1. diamond cubic elemental silicon, N at a substitutional site adjacent to S at a substitutional site, charge 0, spin 1/2, about C3v symmetry, nucleus: Si with 4 Si at 2.35 to 2.38 Å, 3.8 Å from the atom with the most spin, mean of 6 alike: HSE06 (remark: the cell is far too small for this state; sensitive to the k-mesh; the isotropic part lacks core polarization) isotropic ²⁹Si hyperfine parameter A_iso -14.8 MHz, anisotropic HF interaction constant b for ²⁹Si (defined by A∥ = a + 2b) -0.65 MHz